DFT results

compound  space group  theory  remark  m_spin(Er) [μB]  observed
erbium metal  P6₃/mmc, No. 194  PBEsol  4f moments left out  0.00  ordered moment 9 μB (hcp, for Er, neutron diffraction)